Formula & Case & Method & Remark & Result \\
\hline
amorphous SiO$_{2}$ with surface densities of 2.1 OSi(CH3)3 and 2.1 OH per nm² & O atom (in C2HF3O2; bonded to H and C; donating an H bond to O) of reacted CF3COOH (turned into C3H4F3O2 (with CH3 from the slab, on Si)), adsorbate coverage of 0.69 per nm² & PBEsol ΔSCF on r2SCAN+rVV10 geometries & not checked against measurements; one small patch, and a learned potential made the glass; the surface is metastable, as it has a lower form; other products may be lower & core-level O 1s binding-energy shift (relative to O bonded to H and C in gaseous CF3COOH) -3.45 eV \\
F-terminated Si(100)-(2×1) (one F per dimer atom) & etch step (*Si)2(*SiF)SiF + CF2(g) → (*Si)(*SiF)SiF-CF2-*Si (CF2 inserting into the Si-Si back bond), 1.18 nm² supercell & HSE06-D3(BJ)//r2SCAN+rVV10 & r2SCAN+rVV10 missed its lab check on barriers; a barrierless path may exist; a lower path may exist & activation barrier (from the adsorbed state) 0.39 eV; transition-state energy (relative to the separated reactants) 0.15 eV; reverse barrier 1.79 eV; overall barrier (largest rise from any state to a later one) 0.39 eV \\